Calculated properties

## WSn3S8 (space group R-3m)
PBE results
length of lattice vector a: 7.511 Å
unit cell dimension c: 17.87 Å

## YLuTa2O8 (space group No. 5), substitutional hafnium impurity at the tantalum site (site 1 of 2), sublattice concentration 1/4
r2SCAN results
length of lattice vector a: 7.008 Å
b-axis lattice constant: 10.88 Å
unit cell dimension c: 5.087 Å
⟨dNN⟩ (dopant site, 4-fold coordination): 2.004 Å
change in average atomic volume: 0.412 %

## NbWSe2Te2 (space group P3m1)
PBE+D3(BJ) results
length of lattice vector a: 3.450 Å
unit cell dimension c: 13.07 Å

## V2AlC MAX phase (space group P63/mmc)
PBEsol results
length of lattice vector a: 2.880 Å
unit cell dimension c: 13.03 Å
volumetric mass density: 4.999 g cm⁻³
average nearest-neighbor distance: 2.178 Å
shortest interatomic distance: 1.999 Å
experiment: a = 2.913, c = 13.14 Å (H phase (Cr2AlC type)), density 4.81 g/cm³ (polycrystal)